Simulation summary

Q: What does HSE06 ΔSCF on r2SCAN+rVV10 geometries give for a Si atom (in a molecule with no bond to the surface; bonded to 3 O and C) of intact adsorbed SiPh(OMe)3 on α-cristobalite SiO₂(101) slab with single (Q3) silanols at a coverage of 4.9 nm⁻² (adsorbed at an areal density of 0.61/nm²) (remark: not checked against measurements)?
A: The core-level Si 2p3/2 binding-energy shift (relative to Si bonded to 3 O and C in gaseous SiPh(OMe)3) is 0.92 eV.

Task: estimate the r2SCAN ΔSCF on r2SCAN+rVV10 geometries result for a Si atom (bonded to 3 Ru of the surface) of the adsorbed product of the step SiH2Cl* → SiH2* + Cl* (earlier: SiH2Cl2 dissociates at its bond to Cl) on Ru(0001) (clean surface) (adsorbed at an areal density of 0.99/nm²) (remark: not checked against measurements; two H had left the Si atom beforehand, which the equation doesn't show; the product may have lower forms).
Answer: Si 2p3/2 XPS chemical shift vs. Si bonded to 2 H and 2 Cl in SiH₂Cl₂ vapor with the adsorbate-free surface's work function added -5.43 eV, initial-state Si 2p3/2 binding-energy shift vs. Si bound to 2 H and 2 Cl in SiH₂Cl₂(g), with the adsorbate-free surface's work function added -1.31 eV and final-state (screening) part of the Si 2p3/2 shift (relative to Si bonded to 2 H and 2 Cl in gaseous SiH2Cl2, after adding the adsorbate-free surface's work function) -4.12 eV

Task: estimate the HSE06 ΔSCF on r2SCAN+rVV10 geometries result for a Si atom (bonded to 2 H and 2 Cl, and to N of the surface) of intact adsorbed SiH2Cl2 on Si(100)-(2×1) with one NH₂ and one H coadsorbed on each dimer in a non-alternating arrangement along the row (adsorbed at an areal density of 0.85/nm²) (remark: not checked against measurements; at best metastable, as a reacted form is lower).
Answer: Si 2p3/2 BE shift relative to gas-phase SiH₂Cl₂ (Si bonded to 2 H and 2 Cl) -2.79 eV

Task: estimate the r2SCAN ΔSCF on r2SCAN+rVV10 geometries result for a Si atom (in C4H12NSi; bonded to N and 2 C, and to O of the surface) of reacted SiMe2(NMe2)2 (split into C4H12NSi (on Hf and O) and C2H6N (on Hf)) on bare (-111) surface of monoclinic HfO₂ (adsorbed at an areal density of 0.76/nm²) (remark: not checked against measurements; other products may be lower).
Answer: silicon 2p3/2 binding energy minus that of silicon bonded to 2 nitrogen and 2 carbon atoms in gaseous SiMe2(NMe2)2 0.84 eV, initial-state part of the Si 2p3/2 shift (relative to Si bonded to 2 N and 2 C in gaseous SiMe2(NMe2)2) 1.80 eV and final-state (screening) part of the Si 2p3/2 shift (relative to Si bonded to 2 N and 2 C in gaseous SiMe2(NMe2)2) -0.96 eV

Task: estimate the r2SCAN ΔSCF on r2SCAN+rVV10 geometries result for a Si atom (bonded to H, and to 3 Mo of the surface) of intact adsorbed Si2H6 on Mo(110) (clean surface) (adsorbed at an areal density of 0.89/nm²) (remark: not checked against measurements; partly dissociated, with a bond stretched by over 18%; at best metastable, as a reacted form is lower).
Answer: ΔBE(Si 2p3/2) vs. Si bonded to 3 H and Si in Si₂H₆(g) after adding Φ of the adsorbate-free surface -2.06 eV, initial-state term of ΔE_B(Si 2p3/2) relative to Si bonded to 3 H and Si in gaseous Si₂H₆ (adsorbate-free work function φ added to the surface E_B) 1.14 eV and screening contribution to the Si 2p3/2 binding energy shift with respect to Si bound to 3 H and Si in gaseous Si₂H₆ (adsorbate-free surface work function added) -3.20 eV

Task: estimate the HSE06 ΔSCF on r2SCAN+rVV10 geometries result for a Si atom (in SiH; bonded to H, and to 3 O of the surface) of reacted SiH2I2 (split into SiH (on O), H (on Al) and 2 × I (on Al)) on clean (0001) face of Al₂O₃ in the alpha phase (adsorbed at an areal density of 0.73/nm²) (remark: not checked against measurements; other products may be lower).
Answer: Si 2p3/2 BE shift relative to gas-phase SiH₂I₂ (Si bonded to 2 H and 2 I) -1.41 eV

Task: estimate the r2SCAN ΔSCF on r2SCAN+rVV10 geometries result for a Si atom (in C2H7Si; bonded to H and 2 C, and to N of the surface) of reacted SiHMe3 (split into C2H7Si (on Al and N) and CH3 (on Al)) on bare, unpassivated (10-10) AlN (adsorbed at an areal density of 1.08/nm²) (remark: not checked against measurements; other products may be lower).
Answer: core-level Si 2p3/2 binding-energy shift (relative to Si bonded to H and 3 C in gaseous SiHMe3) 0.16 eV, initial-state part of the Si 2p3/2 shift (relative to Si bonded to H and 3 C in gaseous SiHMe3) 1.64 eV and final-state (screening) part of the Si 2p3/2 shift (relative to Si bonded to H and 3 C in gaseous SiHMe3) -1.48 eV

Q: What does PBEsol ΔSCF on r2SCAN+rVV10 geometries give for a Si atom (bonded to 3 H and N, and to O of the surface) of intact adsorbed SiH3(NMe2) on bare amorphous InGaZnO4 (coverage 0.86 per nm²) (remark: not checked against measurements; one small patch, and a learned potential made the glass; at best metastable, as a reacted form is lower)?
A: The core-level Si 2p3/2 binding-energy shift (relative to Si bonded to 3 H and N in gaseous SiH3(NMe2)) is -0.10 eV.